Calculated properties

monoclinic Ga2O3, (Al_Ga–Fe_Ga) defect complex, charge 0, spin 5/2, on the Ga site with 6 O at a mean 2.00 Å and the Ga site with 6 O at a mean 2.00 Å, about C1 symmetry, nucleus: Fe with 6 O at 1.96 to 2.14 Å, part of the defect and with the most spin by DD-PBE0 on HSE06 geometries → net spin on the atom (in its Voronoi cell) 4.323 electrons
extra Fe atom in fluorosilicate glass (SiOF) with 7% F, charge state -1, EF at midgap, averaged over the lowest-energy site of each cell by DD-PBE0 on r²SCAN geometries (remark: not checked against measurements; the glass is a bond-switching model) → solution energy (against a free Fe atom) 3.17 eV
amorphous MgAl2O4 network, one Kr atom, at rest in the lowest-energy site of one cell, centered 2.31 Å from the nearest atom of the pristine glass, shortest contact Kr–Mg 2.60 Å by r²SCAN+rVV10 (remark: a learned potential made the glass; bonds of the glass change) → harmonic wavenumber of the guest with the glass held still (highest mode) 170 cm-1, harmonic wavenumber of the guest with the glass held still (2nd highest mode) 140 cm-1, harmonic wavenumber of the guest with the glass held still (3rd highest mode) 90 cm-1
V2AlC (space group No. 194), MAX phase, [0001] uniaxial tension, transverse stresses relaxed by DFT (r2SCAN) → distance between the V-Al neighbours that the load stretches most (at 0% tensile strain) 2.723 Å, distance between the V-Al neighbours that the load stretches most (at 1% tensile strain) 2.740 Å, distance between the V-Al neighbours that the load stretches most (at 2.5% tensile strain) 2.767 Å, distance between the V-Al neighbours that the load stretches most (at 5% tensile strain) 2.815 Å, distance between the V-Al neighbours that the load stretches most (at 7.5% tensile strain) 2.867 Å, distance between the V-Al neighbours that the load stretches most (at 10% tensile strain) 2.923 Å
gas-phase oxidative addition Ir(hfac)(CO) + N2H4 → Ir(hfac)(NH2)2(CO), hfac: hexafluoroacetylacetonate by transition-state theory with Eckart tunneling on PBE0-D3(BJ)//ωB97X-D3(BJ) (remark: the same calculation in ωB97M-V missed its lab check on rates; spin-contaminated; overstated, as the saddle lies below the reactants; may be far slower at low pressure) → log10 of the rate constant in cm³ molecule⁻¹ s⁻¹ (100 °C, high-pressure limit) -12.5, log10 of the rate constant in cm³ molecule⁻¹ s⁻¹ (200 °C, high-pressure limit) -12.9, log10 of the rate constant in cm³ molecule⁻¹ s⁻¹ (300 °C, high-pressure limit) -13.1, log10 of the rate constant in cm³ molecule⁻¹ s⁻¹ (400 °C, high-pressure limit) -13.2
CdTe, Os_Cd center, M_tot = 2 μ_B at q = 0, M_tot = 3 μ_B at q = -1 by hybrid DFT (HSE06) (remark: the spin is unsure; a lower electronic state was found; such energies were too low in their lab check) → vertical photoionization energy (electron release from charge -1) 0.38 eV, vertical emission energy if radiative (hole capture at charge -1) 1.13 eV
N dangling bond + H, backed by two Si, near the interface of Si3N4 on polar Al0.25Ga0.75N faces, amorphous Si3N4 on Al0.25Ga0.75N(000-1) (N face), interface no. 2, 3.4 Å from the interface into the Si3N4 by DFT (r2SCAN) (remark: one site in one model; a lower structure may be missing; the defect moves or rebonds away from this site; not checked against measurements) → binding energy (positive if bound) relative to interstitial H 5.7 Å into the amorphous Si3N4 (Fermi level at the CBM of Al0.25Ga0.75N) 0.07 eV
SiH3Cl* → SiH2Cl* + H* elementary reaction on Si-terminated MnP-type RhSi ((011) facet, axes b < a < c) with an F precoverage of 10.1 per nm², slab area 1.58 × 10⁻¹⁴ cm² per cell by r²SCAN+rVV10//rev-vdW-DF2 (remark: the same calculation in rev-vdW-DF2 missed its lab check on clean surfaces' barriers; the layer has a lower arrangement that the search missed; the saddle has no imaginary mode on a rigid slab; the surface itself rearranges; counts from the reactant's rearranged layer; may include a further rebuilding of the surface; the saddle is mainly another motion than the bond's breaking; it binds differently on the clean surface) → energy of the transition state less that on the clean surface, both relative to the gas -0.06 eV
amorphous SnO2 network, one Ar atom, saddle point at a single cell's diffusion bottleneck, whose center is 1.53 Å from the closest atom of the guest-free glass, closest contact d(Ar–O) = 2.51 Å by r²SCAN+rVV10 (remark: a learned potential made the glass; bonds of the glass change; what the saddle joins is unconfirmed; a lower path may be missing; the top is approximate, as no saddle converged) → Bader charge of Ar -0.03 e, largest displacement of an atom of the glass 1.34 Å, strain energy of the glass 3.00 eV
short-circuited WN(0001)/Al0.86B0.14N(0001)/WN(0001) capacitor with a wurtzite film and N-terminated electrodes, monodomain layer 8 cation planes thick, lower-fraction cation ordered into zigzag chains, abrupt junctions, WN (NiAs prototype) strained to be commensurate with the layer by TASK on r²SCAN+rVV10 geometries (remark: not checked against measurements; the electrode is strained by up to 5.5%; an electrode reconstructed) → out-of-plane electric field in the film (negative if it opposes the polarization) 3.6 MV/cm
InF2(H2O)-OIn(OH)2(H2O) cluster model of In2O3 at the second transition state of In–O cleavage by HF(aq) with H3O⁺(aq), 3 further explicit waters, etchant at 1 mol/L, its parts already together, a path on which the metal first binds the new group; at this point: In-O breaks by ωB97M-V/SMD//B3LYP-D4 → In-O Wiberg bond order (bond to the leaving group) 0.11
cleavage of the Si–H bond in Si(SiH3)3-H (Si cluster model) by aqueous HF2⁻, no explicit water beyond the model, etchant concentration 1 mol·L⁻¹, associative mechanism by r²SCAN-D4/SMD//B3LYP-D4 (remark: this method missed its lab check; the change with temperature is unreliable; with so few waters the barrier may be far off) → log10 of the Eyring rate per bond in s⁻¹ (80 °C, 1 mol/L of etchant) 0.6
aqueous half-reaction [Cu(CH5N)(H2O)5]²⁺ + e⁻ ⇌ [Cu(CH5N)(H2O)3]⁺ + 2 H2O, ligand, in any protonation state: methylamine by ωB97M-V/SMD//B3LYP-D4 with 12 explicit outer waters (remark: the method's mean absolute error on like measurements is 0.19 V) → standard reduction potential vs SHE 0.18 V
gas-phase dissociative ionization e⁻ + ScEt3 → ScEt2⁺ (rearranged) + C2H5 + 2 e⁻ by B2GP-PLYP-D3(BJ)//ωB97X-D3(BJ) (remark: not checked against measurements) → thermochemical threshold energy at 0 K 8.18 eV
amorphous 1:1:4 indium-gallium-zinc oxide, random atom, without defects by LAK ΔSCF on r²SCAN geometries (remark: not checked against measurements; a learned potential made the glass) → core-level O 1s binding-energy shift (relative to its element's mean in the defect-free film, mean over the 3 sites where it's bonded to 1 In, 2 Ga and 1 Zn) 0.30 eV, core-level O 1s binding-energy shift (relative to its element's mean in the defect-free film, mean over the 6 sites where it's bonded to 1 In, 1 Ga and 1 Zn) -0.06 eV, core-level O 1s binding-energy shift (relative to its element's mean in the defect-free film, mean over the 4 sites where it's bonded to 1 In, 1 Ga and 2 Zn) 0.17 eV, core-level Zn 2p binding-energy shift (relative to its element's mean in the defect-free film, mean over 12 sites) 0.00 eV
Q³ α-cristobalite SiO2(101) surface (4.9 SiOH nm⁻²), band of the bend of OH bonded to Hf and Si (mixed with the Si-O stretch of OH bonded to Si; bend of OH bonded to Si; the higher in wavenumber of 2 such; 2 modes per cell) at the reacting site before the step Hf-O-H* + GaMe3 → Hf-O-GaMe2* + CH4 (earlier: HfCl4 binds at O-H and loses Cl as HCl, then H2O replaces the grafted group's Cl with OH, releasing HCl (three times)), computational cell 1.6 nm² in area by r²SCAN+rVV10 (remark: such values missed their lab check in r2SCAN+rVV10) → harmonic wavenumber (intensity-weighted mean) 1004 cm-1
AlEt3 adsorbed on bare hexagonal La2O3(0001), adsorbed without dissociation, 0.83/nm² by r²SCAN+rVV10 (remark: not checked against measurements; counts from the monomer, though the vapour can be largely dimers) → adsorption energy (negative if bound) -2.53 eV
α-Al2O3, (Y_Al–V_Al) defect complex, charge 0, spin 1/2, about C1 symmetry, nucleus: O with 3 Al at 1.87 to 1.98 Å, with the most spin by r²SCAN on HSE06 geometries (remark: a lower, rearranged state exists) → quadrupole coupling eQVzz/h of ¹⁷O -11.3 MHz, net spin on the atom (in its Voronoi cell) 0.714 electrons
pristine Mo(110) slab, band of the Ti-Cl stretch of Cl bonded to Mo and Ti (one mode per cell) at the reacting site after the step TiCl3* → TiCl2* + Cl* (earlier: TiCl4 dissociates at its bond to Cl), computational cell 1.1 nm² in area by rev-vdW-DF2 (remark: such values missed their lab check in r2SCAN+rVV10; the product may have lower forms) → harmonic wavenumber 352 cm-1
the aqueous cleavage of the Si-N bond of Si(NH2)F2-NHSiH3 (a cluster model of silicon nitride) by HF with HCl, 3 further explicit waters, etchant at 1 mol/L, its parts already together, associative path by B3LYP-D4/C-PCM (remark: this method missed its lab check; probably overstates the barrier, as another protonated group would leave first; ωB97M-V's Si-N barriers are far below those from measured etch rates) → Gibbs energy rise at 25 °C (between the two points that set ωB97M-V's barrier) 57.5 kJ/mol
non-crystalline Ga-Zn oxide of metal composition Ga:Zn = 5:1, O atom (bonded to 3 Ga and 1 Zn at 1.85 to 2.40 Å), quenched structure 3, no defects by r²SCAN with semicore states (remark: such values missed their lab check; a learned potential made the glass) → quadrupole coupling C_Q of ¹⁷O 3.71 MHz
the reaction Ru(C2H5)Cp(CO)2* + O* → Ru(C2H5)(CO)2* + cyclo[CH(O)CHCHCHCH]* on Ru(10-15) precovered with 5.9 O per nm², 1.69 nm² cell by rev-vdW-DF2 (remark: this method missed its lab check on clean surfaces' barriers; the layer rearranges into a higher form than its reference, and a lower one may exist; the barrier may be far too high, as the path may not begin at the reactant's lowest pose; the search may have missed a lower arrangement of the layer; a lower path, on which other bonds change too, may exist; the barrier may be too low, as DFT didn't follow the whole path; a lower path may have been missed; DFT didn't follow the whole path) → activation barrier from the separately adsorbed reactants 2.39 eV
MgO, (B_Mg–Ga_Mg) defect complex, charge 0, atom: B with 2 O at 1.38 Å and 1 Ga at 1.91 Å, part of the defect by DFT (r2SCAN) → Bader charge of B (ground state) 1.59 e
ceria (CeO2), Cd_Ce center, using elemental reference phases for the atomic chemical potentials by r²SCAN with HSE06 band edges (remark: not checked against measurements) → formation energy with Fermi level in mid gap 9.71 eV, most stable charge with Fermi level in mid gap -2 e
restructured amorphous Si3N4 surface with F and NH, F-substituted at 5.2 N per nm² (3 F per N), removal of one surface atom as SiF4(g), periodic surface cell, 1.16 nm² in area by HSE06//r²SCAN+rVV10 (remark: not checked against measurements; a rebuilt layer, which a real surface needn't reach; an upper bound; one patch of a glass that a learned potential made) → removal energy (at the easiest site found, with any ligands taken from the surface) 1.95 eV
the reaction Rh(hfac)(CO)2* + O* → Rh(CF3C(O)CC(CF3)O)(CO)2* + OH* on Rh(111) precovered with 7.6 O per nm², 1.57 nm² cell, hfac: hexafluoroacetylacetonate by harmonic transition-state theory on RPBE//rev-vdW-DF2 (remark: the layer rearranges into a higher form than its reference, and a lower one may exist; the layer has a lower arrangement that the search missed; the barrier may be too high, as the path starts above the reactants' lowest state; the search may have missed a lower arrangement of the layer; may be too fast, as any rise to the separated fragments isn't counted) → log10 of the forward rate constant in s⁻¹ (200 °C, per site at unit coverages) -24.0, log10 of the forward rate constant in s⁻¹ (300 °C, per site at unit coverages) -17.6, log10 of the forward rate constant in s⁻¹ (400 °C, per site at unit coverages) -13.1
DMAS on bare RuO2(110), adsorbed without dissociation, 0.85/nm² by rev-vdW-DF2 (remark: at best metastable, as a reacted form is lower in r2SCAN+rVV10) → shortest bond from adsorbate H to surface Ru 1.87 Å
Al(C2H5)2I adsorbed on Al/Cu-terminated θ-CuAl2(101) by r²SCAN+rVV10//rev-vdW-DF2 (remark: the same calculation in rev-vdW-DF2 missed its lab check; a bond is so stretched that an adsorbate may be little more than its pieces) → adsorption energy (negative if bound) -1.94 eV, formation energy (against Al(s), CH4(g), HI(g) and H2(g)) 0.16 eV
non-crystalline In-Ga oxide of metal composition In:Ga = 1:2, O atom (bonded to 1 In and 2 Ga; to 1 In and 3 Ga without the defect; 3.22 Å from the defect) at an O vacancy (charge 0; the missing O was bonded to 2 In and 1 Ga; nearest metals In at 1.6 Å, Ga at 1.8 Å, In at 2.7 Å, Ga at 3.0 Å and Ga at 3.3 Å) by DFT (r2SCAN) (remark: not checked against measurements; a learned potential made the glass; with the core hole its sign may differ) → initial-state O 1s binding-energy shift (relative to its element's mean in the defect-free film) -0.21 eV, initial-state O 1s binding-energy shift (relative to the same atom without the defect) -0.20 eV
outward F diffusion at Pd(111), F coverage 1.7 nm⁻², outward, lowest-energy site at 2.15–4.3 Å depth → lowest-energy surface site by BEEF-vdW on rescaled rev-vdW-DF2 geometries (remark: not checked against measurements; a host atom moved far off its site; the saddle leads to a state with a displaced host atom) → overall barrier (without zero-point energy) 0.53 eV
RuSi (space group No. 221), vacancy-mediated cobalt diffusion, substituting for Ru, as a complex with a vacant Ru site by PBEsol on r²SCAN geometries (remark: the same calculation in r2SCAN missed its lab check; an upper bound) → activation energy of diffusion at a fixed vacancy concentration 3.59 eV
clean, distorted cubic TaN(100) surface, surface Ta atom (bonded to 5 N, and to S of the adsorbate; 0.1 Å below the adsorbate-free surface's top heavy atom) beside reacted SF4 (split into S (on Ta) and 4 × F (on Ta)), coverage 0.65 × 10¹⁴ cm⁻² by RPBE ΔSCF on r²SCAN+rVV10 geometries (remark: its lab check passed, but had no case like this; the thin slab distorts; the surface is metastable, as it has a lower form; the slab is probably too thin, so it may be 0.4 eV off; other products may be lower) → core-level Ta 4f7/2 binding-energy shift (relative to the substrate's own line) 0.34 eV